Simulation summary

rev-vdW-DF2 run on Si-terminated PtSi(011) slab (axes b < a < c) carrying adsorbed CH2CHC finished: shortest C–Si bond length between adsorbate and surface = 1.80 Å, shortest C–Pt bond length between adsorbate and surface = 2.23 Å, length of the longest C-C bond within the adsorbed species = 1.49 Å, largest C-H bond length inside the adsorbate = 1.11 Å
rev-vdW-DF2 run on CHCCHCHC adsorbed on Mo/Si-terminated tetragonal MoSi2(110) finished: shortest C–Si bond length between adsorbate and surface = 1.84 Å, shortest C–Mo bond length between adsorbate and surface = 2.26 Å, length of the longest C-C bond within the adsorbed species = 1.49 Å, largest C-H bond length inside the adsorbate = 1.10 Å
rev-vdW-DF2 run on CH2 on clean CoSi2(111) with a Si-Co-Si trilayer termination, coverage 0.91 per nm², intact finished: shortest bond from adsorbate C to surface Si = 1.84 Å
rev-vdW-DF2 run on CH3C(CH3)NC adsorbed on Ni/Si-terminated NiSi(111) precovered with 13.0 Si per nm², 1.16 nm² cell finished: shortest C–Si bond length between adsorbate and surface = 1.83 Å, shortest N–Si bond length between adsorbate and surface = 1.94 Å, largest C-N bond length inside the adsorbate = 1.43 Å, intra-adsorbate C–C bond length = 1.49 Å
r²SCAN+rVV10 run on CF adsorbed on Si(100)-(2×1), with one Cl on each dimer atom, coverage 0.85 per nm², intact (remark: the gap nearly closes, so it's sensitive to the cell and method; at best metastable, as a reacted form is lower in r2SCAN+rVV10) finished: shortest bond from adsorbate C to surface Si = 2.00 Å, maximum adsorption-induced C–F bond length change = 0.038 Å
rev-vdW-DF2 run on CH2 adsorbed on RhSi(011) (MnP type, b < a < c setting) with Si termination finished: shortest C–Si bond length between adsorbate and surface = 1.83 Å, shortest C–Rh bond length between adsorbate and surface = 2.26 Å, largest C-H bond length inside the adsorbate = 1.10 Å
rev-vdW-DF2 run on adsorbed C atom on the Si-terminated TiSi(210) surface (b < c < a) (remark: the surface itself rearranges) finished: shortest C–Si bond length between adsorbate and surface = 1.81 Å, shortest C–Ti bond length between adsorbate and surface = 1.93 Å
rev-vdW-DF2 run on cyclo[CH2CH2CH2CH2CH](ads) on NiSi2(111), Si-terminated finished: shortest C–Si bond length between adsorbate and surface = 1.91 Å, length of the longest C-C bond within the adsorbed species = 1.56 Å
rev-vdW-DF2 run on CNH2 on the Si-terminated (021) facet of TiSi2 in the C49 structure (axis convention a < c < b) finished: shortest C–Si bond length between adsorbate and surface = 1.83 Å, shortest C–Ti bond length between adsorbate and surface = 2.28 Å, shortest N–Si bond length between adsorbate and surface = 1.99 Å, carbon–nitrogen bond length in the adsorbate = 1.50 Å, nitrogen–hydrogen bond length in the adsorbate = 1.03 Å
rev-vdW-DF2 run on CH2CCC adsorbed on Co/Si-terminated CoSi(100) finished: shortest C–Si bond length between adsorbate and surface = 1.82 Å, shortest C–Co bond length between adsorbate and surface = 1.99 Å, length of the longest C-C bond within the adsorbed species = 1.48 Å, carbon–hydrogen bond length in the adsorbate = 1.09 Å
rev-vdW-DF2 run on CCHCHCHC adsorbed on Si-terminated ZrSi2(021) (axes c < a < b) finished: shortest C–Si bond length between adsorbate and surface = 1.85 Å, shortest C–Zr bond length between adsorbate and surface = 2.22 Å, length of the longest C-C bond within the adsorbed species = 1.45 Å, largest C-H bond length inside the adsorbate = 1.10 Å
rev-vdW-DF2 run on CH3CCH adsorbed on Si-terminated NbSi2(10-12) finished: shortest C–Si bond length between adsorbate and surface = 1.89 Å, shortest C–Nb bond length between adsorbate and surface = 2.37 Å, carbon–hydrogen bond length in the adsorbate = 1.10 Å, length of the longest C-C bond within the adsorbed species = 1.51 Å
rev-vdW-DF2 run on cyclo[CH2CH2CH2CHCHCH] adsorbed on WSi2(112), tetragonal polymorph, Si-terminated finished: shortest C–Si bond length between adsorbate and surface = 1.96 Å, length of the longest C-C bond within the adsorbed species = 1.53 Å